Simulation summary

When the reaction Ru(cymene)(chd)* + O* → Ru(cymene)* + cyclo[CH(O)CH2CH2CHCHCH]* on Ru(0001) (chd: 1,3-cyclohexadiene, cymene: p-cymene) is calculated with r2SCAN+rVV10//rev-vdW-DF2 (remark: this method puts whole depositions too far uphill), the reaction energy relative to isolated adsorbed species, without coadsorbate interactions is -1.66 eV.
When the reaction Mo((CH3)3CN)2(N(CH3)2)2* + H* → Mo((CH3)3CN)2(N(CH3)2)* + HN(CH3)2* on Mo(110) is calculated with optB88-vdW//rev-vdW-DF2 (remark: this method puts whole depositions too far uphill), the reaction energy relative to isolated adsorbed species, without coadsorbate interactions is -0.25 eV.